* AlAuMgCa (C2/m): PBEsol volume 21.6 Å³/atom
* Sn3RuY (I4mm): r2SCAN volume 24.3 Å³/atom
* In2Ag6Au (C2/m): r2SCAN volume 18.2 Å³/atom
* SrBaNaO6I (F-43m): WC volume 14.1 Å³/atom
* Sr2Zn2InGa5 (C2): r2SCAN volume 21.4 Å³/atom
* LaCO (C2/m): MACE-MPA-0 (machine-learned potential) volume 17.5 Å³/atom
* SnSiGe2 (Imm2): r2SCAN volume 24.9 Å³/atom
* GeSb2Se4 (Cm): r2SCAN+rVV10 volume 26.0 Å³/atom